Calculated properties

| Formula | Symmetry | Functional | Electronic density of states near the Fermi level (within about 0.2 eV) [states/eV per atom] |
|---|---|---|---|
| Sn2PbBi2 | I4/mmm | r2SCAN+SOC | 0.463 |